Relaxed structures from a DFT study of Si2Cl6 adsorbed on Si-terminated TaSi2(10-12) precovered with 6.5 CH3 per nm²

They can include metastable forms and reference structures, such as a clean host or a free molecule. Learned potentials proposed many of the starting structures, and made any amorphous part.

A slab (C10Cl6H30Si62Ta27), relaxed in rev-vdW-DF2 with the first 45 atoms held:
135
Lattice="14.3049 0 0 -4.6427 10.6756 0 0 0 27.5" pbc="T T F"
Si 10.787 1.638 6
Si 6.519 2.264 6.038
Si -0.298 5.197 6
Si 9.74 5.822 6.038
Si 2.923 8.755 6
Si -1.344 9.381 6.038
Si 13.721 0.529 6.488
Si 2.636 4.087 6.488
Si 5.857 7.646 6.488
Ta 8.317 0.564 6.88
Si 4.068 1.101 6.86
Ta 11.538 4.123 6.88
Si 7.289 4.66 6.86
Ta 0.454 7.681 6.88
Si 10.509 8.218 6.86
Ta 0.257 3.004 7.31
Ta 3.478 6.563 7.31
Ta 6.698 10.121 7.31
Ta 1.67 0.107 7.74
Ta 4.891 3.665 7.74
Ta 8.112 7.224 7.74
Si 9.069 3.049 7.759
Si -2.015 6.607 7.759
Si 1.205 10.166 7.759
Si 12.182 1.921 8.132
Si 1.098 5.48 8.132
Si 4.319 9.038 8.132
Si 6.761 2.045 8.581
Si 2.493 2.671 8.62
Si 9.981 5.604 8.581
Si 5.714 6.229 8.62
Si -1.103 9.162 8.581
Si 8.935 9.788 8.62
Si 9.695 0.936 9.069
Si -1.389 4.494 9.069
Si 1.831 8.053 9.069
Si 0.042 1.508 9.442
Si 3.263 5.067 9.442
Si 6.483 8.625 9.442
Ta 4.291 0.971 9.461
Ta 7.512 4.53 9.461
Ta 10.733 8.088 9.461
Ta 10.536 3.411 9.891
Ta -0.548 6.97 9.891
Ta 2.672 10.528 9.891
Si 5.062 3.467 10.312
Ta 0.878 4.092 10.28
Si 8.27 7.014 10.305
Ta 4.079 7.623 10.262
Si -2.836 10.575 10.297
Ta 11.96 0.528 10.393
Si 8.139 2.324 10.677
Si 11.401 5.866 10.695
Si 0.316 9.431 10.679
Si 12.808 3.114 11.103
Si 1.689 6.644 11.129
Si 4.933 10.213 11.175
Si 2.712 2.493 11.266
Si 5.909 6.028 11.262
Si 9.073 9.631 11.439
Si 5.645 1.385 11.774
Si 8.881 4.921 11.781
Si -2.24 8.495 11.796
Ta 0.339 1.475 11.974
Ta 3.484 4.985 11.964
Ta 6.664 8.493 11.991
Si 10.279 1.883 12.062
Si -0.719 5.471 12.129
Si 2.496 9.004 12.17
Ta 3.298 0.242 12.313
Ta 6.537 3.804 12.39
Ta 9.732 7.331 12.351
Ta 7.911 0.831 12.784
Ta 11.216 4.343 12.802
Ta 0.069 7.961 12.782
Si 1.159 4.033 12.856
Si 4.255 7.37 12.851
Si 12.327 1.205 13.168
Si 7.377 6.337 13.219
Si 4.15 2.811 13.262
Si -3.668 9.976 13.3
Si 8.853 3.132 13.544
Si 0.925 10.305 13.546
Si -2.275 6.726 13.56
Si 1.973 6.404 13.743
Si 4.83 9.566 13.739
Si -0.864 3.294 13.9
H 6.211 4.256 14.495
C 6.596 5.317 14.664
C 11.905 0.53 14.909
H 7.563 0.866 14.88
H 10.869 4.383 14.869
H -0.273 7.986 14.878
H 7.372 10.112 14.948
C 6.517 0.411 15.021
C 9.858 3.853 15.013
H 5.696 5.852 15.006
C -1.246 7.399 15.039
C 3.629 2.462 15.09
H 10.872 0.79 15.179
H 2.592 2.804 15.22
C -3.903 9.683 15.187
H 3.674 1.401 15.376
H 5.94 1.223 15.479
H 9.274 4.621 15.539
H 7.306 5.21 15.494
H 10.035 8.683 15.459
C 2.3 6.057 15.602
H -0.924 6.534 15.638
C 4.799 9.125 15.624
H 9.695 10.431 15.569
H 12.585 0.973 15.651
H 10.113 3.03 15.697
H -1.841 8.078 15.662
H -2.937 9.863 15.686
H 4.271 3.039 15.778
C -0.488 3.185 15.778
H 3.118 5.335 15.75
H 2.064 10.296 15.762
H 5.592 8.398 15.863
H 3.83 8.675 15.887
H 0.242 2.392 16.006
H -0.058 4.142 16.111
H 1.396 5.661 16.09
H 2.565 6.997 16.111
H 4.939 10.019 16.251
H 12.903 3.008 16.364
Cl 7.371 3.02 17.52
Cl 8.487 6.708 17.652
Cl 11.595 5.499 17.792
Cl 10.403 1.947 18.413
Si 9.765 5.501 18.711
Si 8.915 3.293 18.842
Cl 9.977 6.251 20.603
Cl 8.223 2.947 20.737

A slab (C10Cl6H30Si62Ta27), relaxed in rev-vdW-DF2 with the first 45 atoms held:
135
Lattice="14.3049 0 0 -4.6427 10.6756 0 0 0 27.5" pbc="T T F"
Si 10.787 1.638 6
Si 6.519 2.264 6.038
Si -0.298 5.197 6
Si 9.74 5.822 6.038
Si 2.923 8.755 6
Si -1.344 9.381 6.038
Si 13.721 0.529 6.488
Si 2.636 4.087 6.488
Si 5.857 7.646 6.488
Ta 8.317 0.564 6.88
Si 4.068 1.101 6.86
Ta 11.538 4.123 6.88
Si 7.289 4.66 6.86
Ta 0.454 7.681 6.88
Si 10.509 8.218 6.86
Ta 0.257 3.004 7.31
Ta 3.478 6.563 7.31
Ta 6.698 10.121 7.31
Ta 1.67 0.107 7.74
Ta 4.891 3.665 7.74
Ta 8.112 7.224 7.74
Si 9.069 3.049 7.759
Si -2.015 6.607 7.759
Si 1.205 10.166 7.759
Si 12.182 1.921 8.132
Si 1.098 5.48 8.132
Si 4.319 9.038 8.132
Si 6.761 2.045 8.581
Si 2.493 2.671 8.62
Si 9.981 5.604 8.581
Si 5.714 6.229 8.62
Si -1.103 9.162 8.581
Si 8.935 9.788 8.62
Si 9.695 0.936 9.069
Si -1.389 4.494 9.069
Si 1.831 8.053 9.069
Si 0.042 1.508 9.442
Si 3.263 5.067 9.442
Si 6.483 8.625 9.442
Ta 4.291 0.971 9.461
Ta 7.512 4.53 9.461
Ta 10.733 8.088 9.461
Ta 10.536 3.411 9.891
Ta -0.548 6.97 9.891
Ta 2.672 10.528 9.891
Si 5.058 3.452 10.315
Ta 0.876 4.09 10.276
Si 8.27 7.013 10.304
Ta 4.079 7.623 10.263
Si -2.829 10.582 10.325
Ta 11.962 0.534 10.392
Si 8.137 2.33 10.681
Si 11.401 5.867 10.697
Si 0.306 9.434 10.689
Si 12.8 3.122 11.106
Si 1.691 6.644 11.131
Si 2.706 2.467 11.227
Si 4.941 10.215 11.172
Si 5.907 6.021 11.27
Si 9.076 9.631 11.422
Si 5.648 1.373 11.768
Si 8.877 4.919 11.788
Si -2.227 8.505 11.792
Ta 0.307 1.476 11.956
Ta 3.471 4.971 11.973
Ta 6.667 8.489 11.984
Si 10.275 1.888 12.063
Si -0.719 5.468 12.135
Si 2.508 8.996 12.158
Ta 9.736 7.335 12.348
Ta 3.306 0.256 12.395
Ta 6.534 3.797 12.406
Ta 7.92 0.827 12.777
Si 1.156 4.014 12.845
Ta 11.212 4.345 12.807
Ta 0.076 7.953 12.792
Si 4.257 7.361 12.852
Si 12.314 1.27 13.19
Si 4.147 2.791 13.199
Si 7.384 6.345 13.219
Si -3.7 9.984 13.31
Si 0.975 10.281 13.548
Si 8.851 3.129 13.557
Si -2.282 6.734 13.56
Si 1.967 6.375 13.75
Si 4.842 9.557 13.732
Si -0.858 3.327 13.912
H 2.986 0.755 14.513
H 6.238 4.284 14.533
C 3.359 1.821 14.668
C 6.615 5.349 14.683
C 11.882 0.592 14.925
H 7.617 0.839 14.865
H 10.859 4.371 14.886
H -0.221 7.902 14.885
H 7.258 10.169 14.93
C 6.567 0.394 15.018
H 2.455 2.358 14.997
C 9.848 3.844 15.039
H 5.713 5.885 15.019
C -1.234 7.382 15.038
H 10.876 0.92 15.226
C -4.095 9.717 15.17
H 9.194 9.318 15.297
H 6.011 1.219 15.481
H 4.066 1.731 15.502
H 7.331 5.264 15.513
H 9.273 4.607 15.579
C 2.307 5.991 15.602
H -1.789 8.105 15.646
H -3.404 9.013 15.649
C 4.795 9.124 15.619
H 0.615 0.006 15.699
H 12.617 0.951 15.659
H 10.105 3.019 15.722
H 2.884 5.061 15.722
H -0.969 6.51 15.656
C -0.488 3.243 15.792
H 2.12 10.285 15.762
H 5.554 8.363 15.861
H 3.806 8.723 15.887
H 0.195 2.414 16.037
H -0.003 4.18 16.106
H 2.883 6.816 16.051
H 1.366 5.899 16.167
H 4.979 10.013 16.24
H 12.893 3.122 16.378
Cl 5.405 3.55 17.366
Cl -0.566 10.001 17.425
Cl 2.308 2.792 18.376
Si 4.298 2.637 18.834
Cl 6.932 0.194 18.93
Si 4.892 0.373 18.989
Cl 4.676 3.556 20.623
Cl -0.463 10.286 20.75

A slab (C10Cl6H30Si62Ta27), relaxed in rev-vdW-DF2 with the first 45 atoms held:
135
Lattice="14.3049 0 0 -4.6427 10.6756 0 0 0 27.5" pbc="T T F"
Si 10.787 1.638 6
Si 6.519 2.264 6.038
Si -0.298 5.197 6
Si 9.74 5.822 6.038
Si 2.923 8.755 6
Si -1.344 9.381 6.038
Si 13.721 0.529 6.488
Si 2.636 4.087 6.488
Si 5.857 7.646 6.488
Ta 8.317 0.564 6.88
Si 4.068 1.101 6.86
Ta 11.538 4.123 6.88
Si 7.289 4.66 6.86
Ta 0.454 7.681 6.88
Si 10.509 8.218 6.86
Ta 0.257 3.004 7.31
Ta 3.478 6.563 7.31
Ta 6.698 10.121 7.31
Ta 1.67 0.107 7.74
Ta 4.891 3.665 7.74
Ta 8.112 7.224 7.74
Si 9.069 3.049 7.759
Si -2.015 6.607 7.759
Si 1.205 10.166 7.759
Si 12.182 1.921 8.132
Si 1.098 5.48 8.132
Si 4.319 9.038 8.132
Si 6.761 2.045 8.581
Si 2.493 2.671 8.62
Si 9.981 5.604 8.581
Si 5.714 6.229 8.62
Si -1.103 9.162 8.581
Si 8.935 9.788 8.62
Si 9.695 0.936 9.069
Si -1.389 4.494 9.069
Si 1.831 8.053 9.069
Si 0.042 1.508 9.442
Si 3.263 5.067 9.442
Si 6.483 8.625 9.442
Ta 4.291 0.971 9.461
Ta 7.512 4.53 9.461
Ta 10.733 8.088 9.461
Ta 10.536 3.411 9.891
Ta -0.548 6.97 9.891
Ta 2.672 10.528 9.891
Si 5.061 3.467 10.311
Ta 0.877 4.093 10.28
Si 8.27 7.014 10.306
Ta 4.079 7.621 10.261
Si -2.837 10.576 10.295
Ta 11.96 0.53 10.394
Si 8.14 2.325 10.675
Si 11.401 5.866 10.699
Si 0.317 9.43 10.678
Si 12.807 3.117 11.104
Si 1.688 6.645 11.13
Si 4.935 10.213 11.176
Si 2.71 2.492 11.261
Si 5.909 6.025 11.26
Si 9.067 9.632 11.447
Si 5.646 1.385 11.768
Si 8.882 4.921 11.784
Si -2.24 8.494 11.793
Ta 0.338 1.476 11.971
Ta 3.482 4.984 11.963
Ta 6.662 8.487 11.995
Si 10.277 1.885 12.062
Si -0.72 5.474 12.133
Si 2.499 9.005 12.173
Ta 3.301 0.244 12.307
Ta 6.537 3.801 12.387
Ta 9.73 7.332 12.355
Ta 7.91 0.833 12.781
Ta 11.218 4.342 12.809
Si 4.257 7.363 12.85
Ta 0.07 7.964 12.784
Si 1.159 4.034 12.855
Si 12.326 1.225 13.172
Si 7.371 6.326 13.223
Si 4.146 2.808 13.255
Si -3.658 9.981 13.296
Si 8.853 3.131 13.548
Si 0.924 10.312 13.545
Si -2.277 6.733 13.566
Si 1.97 6.4 13.743
Si 4.816 9.56 13.736
Si -0.857 3.3 13.908
H 6.18 4.231 14.469
C 6.589 5.282 14.655
C 11.899 0.536 14.907
H 7.571 0.855 14.876
H 10.857 4.366 14.886
H -0.248 7.968 14.873
H 7.35 10.117 14.93
C 6.509 0.44 15.016
C 9.843 3.843 15.033
H 5.696 5.821 15.013
C -1.248 7.426 15.037
C 3.617 2.451 15.079
H 10.867 0.804 15.179
H 2.574 2.778 15.202
C -3.819 9.747 15.194
H 5.951 1.28 15.448
H 3.676 1.39 15.365
H 7.299 5.146 15.48
H 10.356 8.707 15.514
H 9.269 4.611 15.568
C 2.296 6.054 15.602
H -1.822 8.147 15.63
C 4.729 9.112 15.615
H 9.627 10.328 15.555
H 12.583 0.962 15.655
H 10.092 3.02 15.721
H -0.96 6.573 15.671
H -2.915 10.163 15.668
H 4.247 3.035 15.773
C -0.473 3.185 15.783
H 3.03 5.247 15.75
H 2.026 10.339 15.779
H 5.398 8.271 15.851
H 3.702 8.817 15.874
H 0.25 2.384 16.005
H -0.033 4.137 16.119
H 1.363 5.776 16.117
H 2.679 6.967 16.083
H 5.006 9.968 16.249
H 12.92 3.008 16.372
Cl 8.097 7.616 16.801
Cl 11.611 5.393 17.829
Cl 7.696 4.811 18.573
Si 8.392 6.741 18.627
Cl -2.842 8.589 18.802
Si 10.686 6.716 19.094
Cl 7.396 7.794 20.072
Cl 10.995 6.129 21.03

A slab (C10Cl6H30Si62Ta27), relaxed in rev-vdW-DF2 with the first 45 atoms held:
135
Lattice="14.3049 0 0 -4.6427 10.6756 0 0 0 27.5" pbc="T T F"
Si 10.787 1.638 6
Si 6.519 2.264 6.038
Si -0.298 5.197 6
Si 9.74 5.822 6.038
Si 2.923 8.755 6
Si -1.344 9.381 6.038
Si 13.721 0.529 6.488
Si 2.636 4.087 6.488
Si 5.857 7.646 6.488
Ta 8.317 0.564 6.88
Si 4.068 1.101 6.86
Ta 11.538 4.123 6.88
Si 7.289 4.66 6.86
Ta 0.454 7.681 6.88
Si 10.509 8.218 6.86
Ta 0.257 3.004 7.31
Ta 3.478 6.563 7.31
Ta 6.698 10.121 7.31
Ta 1.67 0.107 7.74
Ta 4.891 3.665 7.74
Ta 8.112 7.224 7.74
Si 9.069 3.049 7.759
Si -2.015 6.607 7.759
Si 1.205 10.166 7.759
Si 12.182 1.921 8.132
Si 1.098 5.48 8.132
Si 4.319 9.038 8.132
Si 6.761 2.045 8.581
Si 2.493 2.671 8.62
Si 9.981 5.604 8.581
Si 5.714 6.229 8.62
Si -1.103 9.162 8.581
Si 8.935 9.788 8.62
Si 9.695 0.936 9.069
Si -1.389 4.494 9.069
Si 1.831 8.053 9.069
Si 0.042 1.508 9.442
Si 3.263 5.067 9.442
Si 6.483 8.625 9.442
Ta 4.291 0.971 9.461
Ta 7.512 4.53 9.461
Ta 10.733 8.088 9.461
Ta 10.536 3.411 9.891
Ta -0.548 6.97 9.891
Ta 2.672 10.528 9.891
Si 5.058 3.452 10.315
Ta 0.875 4.09 10.276
Si 8.27 7.013 10.304
Ta 4.079 7.623 10.262
Si -2.829 10.582 10.325
Ta 11.962 0.534 10.392
Si 8.138 2.33 10.681
Si 11.401 5.867 10.697
Si 0.306 9.433 10.69
Si 12.8 3.122 11.106
Si 1.691 6.644 11.131
Si 2.707 2.468 11.227
Si 4.94 10.215 11.172
Si 5.907 6.021 11.269
Si 9.077 9.631 11.422
Si 5.648 1.374 11.768
Si 8.877 4.919 11.788
Si -2.227 8.505 11.793
Ta 0.308 1.477 11.956
Ta 3.472 4.972 11.973
Ta 6.667 8.49 11.984
Si 10.275 1.887 12.063
Si -0.72 5.468 12.134
Si 2.508 8.996 12.157
Ta 9.736 7.336 12.348
Ta 3.306 0.256 12.395
Ta 6.534 3.797 12.406
Ta 7.92 0.826 12.776
Si 1.155 4.015 12.844
Ta 11.212 4.344 12.807
Ta 0.076 7.952 12.794
Si 4.257 7.361 12.851
Si 12.316 1.264 13.188
Si 4.147 2.792 13.198
Si 7.384 6.346 13.218
Si -3.7 9.986 13.31
Si 0.975 10.279 13.548
Si 8.851 3.128 13.558
Si -2.284 6.732 13.56
Si 4.843 9.558 13.732
Si 1.967 6.372 13.75
Si -0.858 3.325 13.911
H 3.001 0.76 14.526
H 6.244 4.283 14.533
C 3.36 1.83 14.674
C 6.616 5.35 14.682
C 11.891 0.581 14.924
H 7.616 0.84 14.865
H 10.856 4.369 14.889
H -0.23 7.903 14.889
H 7.288 10.159 14.932
C 6.564 0.398 15.017
H 2.451 2.362 14.994
C 9.848 3.838 15.041
H 5.711 5.883 15.015
C -1.235 7.367 15.041
H 10.878 0.893 15.221
C -4.083 9.73 15.175
H 9.253 9.231 15.319
H 6.007 1.227 15.47
H 4.066 1.756 15.511
H 7.33 5.266 15.513
H 9.271 4.597 15.586
C 2.31 5.983 15.602
H -0.957 6.487 15.642
C 4.793 9.125 15.619
H 0.526 0.038 15.673
H 12.616 0.956 15.659
H 10.107 3.011 15.72
H 2.857 5.034 15.72
H -1.796 8.072 15.664
H -3.317 9.124 15.673
C -0.483 3.244 15.79
H 2.114 10.294 15.769
H 5.553 8.365 15.863
H 3.803 8.721 15.884
H 0.203 2.417 16.034
H 2.918 6.789 16.043
H 0.001 4.182 16.102
H 1.372 5.924 16.177
H 4.974 10.014 16.24
H 12.901 3.12 16.38
Cl 5.491 3.516 17.381
Cl -0.556 9.959 17.401
Cl 2.089 1.765 18.419
Cl 7.362 1.096 18.731
Si 3.787 0.703 18.849
Si 5.622 2.164 18.918
Cl 5.617 3.175 20.697
Cl -1.054 10.454 20.665

A slab (C10Cl6H30Si62Ta27), relaxed in rev-vdW-DF2 with the first 45 atoms held:
135
Lattice="14.3049 0 0 -4.6427 10.6756 0 0 0 27.5" pbc="T T F"
Si 10.787 1.638 6
Si 6.519 2.264 6.038
Si -0.298 5.197 6
Si 9.74 5.822 6.038
Si 2.923 8.755 6
Si -1.344 9.381 6.038
Si 13.721 0.529 6.488
Si 2.636 4.087 6.488
Si 5.857 7.646 6.488
Ta 8.317 0.564 6.88
Si 4.068 1.101 6.86
Ta 11.538 4.123 6.88
Si 7.289 4.66 6.86
Ta 0.454 7.681 6.88
Si 10.509 8.218 6.86
Ta 0.257 3.004 7.31
Ta 3.478 6.563 7.31
Ta 6.698 10.121 7.31
Ta 1.67 0.107 7.74
Ta 4.891 3.665 7.74
Ta 8.112 7.224 7.74
Si 9.069 3.049 7.759
Si -2.015 6.607 7.759
Si 1.205 10.166 7.759
Si 12.182 1.921 8.132
Si 1.098 5.48 8.132
Si 4.319 9.038 8.132
Si 6.761 2.045 8.581
Si 2.493 2.671 8.62
Si 9.981 5.604 8.581
Si 5.714 6.229 8.62
Si -1.103 9.162 8.581
Si 8.935 9.788 8.62
Si 9.695 0.936 9.069
Si -1.389 4.494 9.069
Si 1.831 8.053 9.069
Si 0.042 1.508 9.442
Si 3.263 5.067 9.442
Si 6.483 8.625 9.442
Ta 4.291 0.971 9.461
Ta 7.512 4.53 9.461
Ta 10.733 8.088 9.461
Ta 10.536 3.411 9.891
Ta -0.548 6.97 9.891
Ta 2.672 10.528 9.891
Si 5.061 3.467 10.311
Ta 0.877 4.093 10.281
Si 8.27 7.014 10.306
Ta 4.079 7.621 10.261
Si -2.838 10.576 10.295
Ta 11.96 0.531 10.394
Si 8.14 2.325 10.676
Si 11.401 5.866 10.698
Si 0.318 9.43 10.678
Si 12.806 3.117 11.104
Si 1.689 6.645 11.13
Si 4.935 10.213 11.176
Si 2.71 2.492 11.261
Si 5.908 6.025 11.259
Si 9.066 9.632 11.447
Si 5.646 1.385 11.768
Si 8.882 4.921 11.784
Si -2.239 8.494 11.791
Ta 0.337 1.477 11.97
Ta 3.482 4.984 11.963
Ta 6.661 8.487 11.996
Si 10.277 1.885 12.062
Si -0.72 5.473 12.133
Si 2.499 9.005 12.174
Ta 3.301 0.243 12.307
Ta 6.537 3.801 12.388
Ta 9.729 7.332 12.355
Ta 7.91 0.833 12.781
Ta 11.217 4.343 12.808
Ta 0.07 7.962 12.783
Si 1.159 4.033 12.856
Si 4.257 7.364 12.851
Si 12.326 1.233 13.175
Si 7.37 6.323 13.221
Si 4.145 2.807 13.255
Si -3.657 9.982 13.293
Si 8.855 3.132 13.55
Si 0.924 10.311 13.545
Si -2.279 6.734 13.565
Si 1.971 6.4 13.743
Si 4.817 9.562 13.737
Si -0.859 3.309 13.911
H 6.174 4.23 14.466
C 6.587 5.279 14.656
C 11.897 0.548 14.909
H 7.569 0.854 14.877
H 10.86 4.37 14.886
H -0.231 7.94 14.871
H 7.353 10.128 14.939
C 6.506 0.441 15.017
C 9.85 3.841 15.035
H 5.696 5.819 15.014
C -1.249 7.429 15.033
C 3.609 2.442 15.076
H 10.864 0.812 15.179
H 2.564 2.765 15.195
C -3.809 9.774 15.193
H 5.948 1.282 15.445
H 3.671 1.381 15.359
H 7.296 5.136 15.481
H 10.42 8.732 15.526
H 9.605 10.314 15.541
H 9.276 4.604 15.579
C 2.295 6.056 15.603
H -1.809 8.176 15.606
C 4.726 9.119 15.618
H 12.578 0.979 15.657
H 10.105 3.013 15.715
H -0.988 6.581 15.685
H -2.929 10.246 15.661
H 4.234 3.026 15.774
C -0.496 3.213 15.792
H 3.015 5.238 15.753
H 2.021 10.341 15.781
H 5.389 8.274 15.858
H 3.696 8.832 15.876
H 0.206 2.4 16.037
H -0.041 4.161 16.117
H 1.358 5.798 16.12
H 2.696 6.965 16.078
H 5.008 9.976 16.248
H 12.884 3.067 16.371
Cl 8.094 7.613 16.654
Cl 11.223 5.835 17.939
Si 8.61 8.225 18.539
Cl -2.145 9 18.491
Cl 8.459 10.263 18.668
Si 10.816 7.542 19.007
Cl 7.34 7.356 19.892
Cl 11.004 7.151 21.008

A slab (C10H30Si60Ta27), relaxed in rev-vdW-DF2 with the first 45 atoms held:
127
Lattice="14.3049 0 0 -4.6427 10.6756 0 0 0 27.5" pbc="T T F"
Si 10.787 1.638 6
Si 6.519 2.264 6.038
Si -0.298 5.197 6
Si 9.74 5.822 6.038
Si 2.923 8.755 6
Si -1.344 9.381 6.038
Si 13.721 0.529 6.488
Si 2.636 4.087 6.488
Si 5.857 7.646 6.488
Ta 8.317 0.564 6.88
Si 4.068 1.101 6.86
Ta 11.538 4.123 6.88
Si 7.289 4.66 6.86
Ta 0.454 7.681 6.88
Si 10.509 8.218 6.86
Ta 0.257 3.004 7.31
Ta 3.478 6.563 7.31
Ta 6.698 10.121 7.31
Ta 1.67 0.107 7.74
Ta 4.891 3.665 7.74
Ta 8.112 7.224 7.74
Si 9.069 3.049 7.759
Si -2.015 6.607 7.759
Si 1.205 10.166 7.759
Si 12.182 1.921 8.132
Si 1.098 5.48 8.132
Si 4.319 9.038 8.132
Si 6.761 2.045 8.581
Si 2.493 2.671 8.62
Si 9.981 5.604 8.581
Si 5.714 6.229 8.62
Si -1.103 9.162 8.581
Si 8.935 9.788 8.62
Si 9.695 0.936 9.069
Si -1.389 4.494 9.069
Si 1.831 8.053 9.069
Si 0.042 1.508 9.442
Si 3.263 5.067 9.442
Si 6.483 8.625 9.442
Ta 4.291 0.971 9.461
Ta 7.512 4.53 9.461
Ta 10.733 8.088 9.461
Ta 10.536 3.411 9.891
Ta -0.548 6.97 9.891
Ta 2.672 10.528 9.891
Si 5.058 3.452 10.315
Ta 0.876 4.09 10.276
Si 8.27 7.013 10.304
Ta 4.079 7.623 10.262
Si -2.83 10.582 10.325
Ta 11.962 0.535 10.392
Si 8.137 2.33 10.681
Si 11.401 5.867 10.698
Si 0.307 9.434 10.688
Si 12.8 3.123 11.105
Si 1.692 6.644 11.128
Si 2.706 2.467 11.228
Si 4.941 10.215 11.173
Si 5.907 6.02 11.269
Si 9.075 9.63 11.422
Si 5.648 1.373 11.77
Si 8.877 4.919 11.79
Si -2.228 8.504 11.79
Ta 0.307 1.476 11.958
Ta 3.472 4.971 11.972
Ta 6.666 8.487 11.984
Si 10.274 1.889 12.061
Si -0.72 5.469 12.138
Si 2.509 8.995 12.157
Ta 9.735 7.335 12.348
Ta 3.305 0.254 12.393
Ta 6.534 3.796 12.407
Ta 7.92 0.826 12.778
Si 1.156 4.014 12.842
Ta 11.214 4.346 12.81
Si 4.258 7.362 12.85
Ta 0.076 7.953 12.788
Si 12.314 1.292 13.194
Si 4.146 2.792 13.2
Si 7.38 6.342 13.224
Si -3.701 9.985 13.309
Si 0.974 10.279 13.545
Si 8.851 3.13 13.557
Si -2.281 6.743 13.565
Si 1.969 6.377 13.743
Si 4.849 9.559 13.731
Si -0.853 3.34 13.92
H 3.024 0.768 14.546
H 6.233 4.276 14.537
C 3.364 1.843 14.691
C 6.606 5.342 14.688
C 11.872 0.619 14.929
H 7.604 0.827 14.877
H 10.861 4.373 14.885
H -0.194 7.883 14.873
H 7.233 10.196 14.933
C 6.555 0.383 15.029
H 2.445 2.368 14.992
C 9.847 3.852 15.036
H 5.701 5.875 15.018
C -1.234 7.419 15.035
H 10.871 0.96 15.231
C -4.112 9.699 15.163
H 9.145 9.39 15.275
H 5.995 1.203 15.494
H 4.061 1.789 15.54
H 7.317 5.258 15.522
H 9.272 4.623 15.566
C 2.306 5.996 15.596
H -1.758 8.19 15.611
H -3.492 8.919 15.62
C 4.813 9.121 15.615
H 12.613 0.966 15.663
H 10.097 3.034 15.728
H 2.869 5.058 15.718
H -1.004 6.561 15.687
H -3.963 10.639 15.72
C -0.485 3.264 15.799
H 5.572 8.358 15.849
H 2.104 10.268 15.768
H 3.825 8.718 15.888
H 2.895 6.814 16.039
H 0.203 2.442 16.051
H -0.01 4.206 16.111
H 1.365 5.921 16.163
H 5.002 10.007 16.238
H 12.896 3.137 16.384
